Simulation summary

Calculations on dissolved Ru in NiSi2 in Fm-3m (rich limits set by the pure elements or spontaneous vacancies, ignoring other compounds) with RPBE on r2SCAN geometries (remark: the same calculation in r2SCAN missed its lab check; this route is in doubt) yield an equilibrium E<sub>a</sub> for Ni-vacancy-assisted diffusion from the ground-state site, Ni-rich of 5.73 eV and an activation energy for Ni-vacancy-mediated diffusion at equilibrium under Si-rich conditions, referenced to the most stable site of 4.79 eV.